[vdW-DF-cx] VC (vanadium carbide) [Fm-3m], lattice parameters set to TaC values: B0 = 105 GPa
[DFT-PBEsol] CrNbN2 [Fd-3m]: net magnetic moment μ = 0.53 Bohr magnetons per atom